With r2SCAN-D4//ωB97X-D3(BJ), we obtain for an intermediate of the gas-phase ligand exchange Ir(EtCp)(chd) + AlH3 → IrH(chd) + AlH2(EtCp) (singlet, with both the old and the new bonds; chd: 1,3-cyclohexadiene) (remark: not checked against measurements) a ΔH(298 K) relative to separated reactants of -110.6 kJ/mol.
With ωB97M-V//ωB97X-D3(BJ), we obtain for the post-reaction complex of the ligand exchange ZrF₄ + AlI₃ → ZrF₃I + AlFI₂ in the gas phase (singlet) (remark: not checked against measurements) a ΔH(298 K) relative to separated reactants of -133.5 kJ/mol.
Calculations on the product complex of the gas-phase reaction Hf(CH3CH(CH3)O)4 + SiH3OH → Hf(CH3CH(CH3)O)3(OSiH3) + CH3CH(CH3)OH (singlet; second reactant: a molecular model of a lone silanol, in its smallest model; surface modeled: silica) with PW6B95-D3(BJ)//ωB97X-D3(BJ) (remark: not checked against measurements) yield a ΔH(298 K) relative to separated reactants of -85.4 kJ/mol.
Calculations on the reactant complex of the gas-phase protolysis MoCl5 + HN(CH3)2 → Mo(N(CH3)2)Cl4 + HCl (doublet) with PW6B95-D3(BJ)//ωB97X-D3(BJ) (remark: not checked against measurements) yield a ΔH(298 K) relative to separated reactants of -115.5 kJ/mol.
Calculations on the product complex of the gas-phase ligand exchange Rh(CH2CHCH2)3 + SiH(CH3)3 → RhH(CH2CHCH2)2 + Si(CH2CHCH2)(CH3)3 (singlet) with ωB97M-V//ωB97X-D3(BJ) (remark: not checked against measurements) yield a ΔH(298 K) relative to separated reactants of -27.5 kJ/mol.
With PBE0-D3(BJ)//ωB97X-D3(BJ), we obtain for the initial complex formed between PtCl₂(CO)₂ and CH₃OH in the gas phase before the oxidative-addition step that yields PtH(CH₃O)Cl₂(CO)₂ (singlet) (remark: not checked against measurements) a ΔH(298 K) relative to separated reactants of -23.4 kJ/mol.
With PW6B95-D3(BJ)//ωB97X-D3(BJ), we obtain for the reactant complex of the gas-phase protolysis Rh(cod)Cp + HCl → Rh(cod)Cl + CpH (singlet; cod: 1,5-cyclooctadiene) (remark: not checked against measurements) a ΔH(298 K) relative to separated reactants of -27.8 kJ/mol.
With PW6B95-D3(BJ)//ωB97X-D3(BJ), we obtain for the product complex of the gas-phase ligand exchange Ni(CH2CHCH2)Cp + Si2H6 → NiHCp + CH2CHCH2SiH2SiH3 (singlet) (remark: not checked against measurements) a ΔH(298 K) relative to separated reactants of -34.7 kJ/mol.
With r2SCAN-D4//ωB97X-D3(BJ), we obtain for the HF···cyclo[NHSiH₂NHSiH₂] reactant complex leading to NH₂SiH₂NHSiH₂F in the gas phase (singlet; second reactant: a molecular model of a silazane ring of two Si; surface modeled: silicon nitride) (remark: not checked against measurements; a structure keeps a stray imaginary mode) a ΔH(298 K) relative to separated reactants of -36.6 kJ/mol.
With PBE0-D3(BJ)//ωB97X-D3(BJ), we obtain for the reactant adduct of the vapor-phase abstraction step HfCl₄ + SiH₃ → HfCl₃ + SiH₃Cl (doublet) (remark: not checked against measurements; strong spin-orbit coupling is left out) a ΔH(298 K) relative to separated reactants of -28.1 kJ/mol.
With PBE0-D3(BJ)//ωB97X-D3(BJ), we obtain for the initial complex formed between CoCl₂ and NH₃ in the gas phase before the oxidative-addition step that yields CoH(NH₂)Cl₂ (quartet) (remark: not checked against measurements) a ΔH(298 K) relative to separated reactants of -116.7 kJ/mol.
Calculations on the reactant complex of the gas-phase insertion NbF5 + SiF2 → Nb(SiF3)F4 (singlet) with ωB97M-V//ωB97X-D3(BJ) (remark: not checked against measurements) yield a ΔH(298 K) relative to separated reactants of -54.2 kJ/mol.